| compound | space group | case | functional | remark | result |
|---|---|---|---|---|---|
| trigonal TiSn2PtSe8 | P3m1 | In(Sn) (site 1 of 2), site fraction 1/6 | DFT-r2SCAN | doubtful | total spin moment ms of the cell 0.093 Bohr magnetons; largest local magnetic moment (spin contribution) 0.036 Bohr magnetons |
| HfNiSi | R-3m | (10-11) surface, 10.5 Å film | DFT-r2SCAN | - | E_surf 2.1 J m-2 |
| Cu2Ni3Ge2 | R-3m | neutral C interstitial, 28-atom cell, from the pure elements | PET-OMAD-S (machine-learned potential) | - | ΔEf 2.9 eV |
| yttrium orthoaluminate perovskite | - | Ir(Al), site fraction 1/8 | DFT-HSE06 | - | calculated largest eigenvalue gap in the neighborhood of the Fermi level 5.009 eV; calculated HOMO-LUMO gap 5.009 eV |